Computed values

Compound	Space group	Case	Method	Lowest q = 0 optical phonon frequency ν<sub>opt</sub> (minus sign if imaginary) [cm⁻¹]
W2Mo2Si7Ge	I4mm	at 1.5 GPa	PET-MAD-S 1.6 (machine-learned potential)	150.7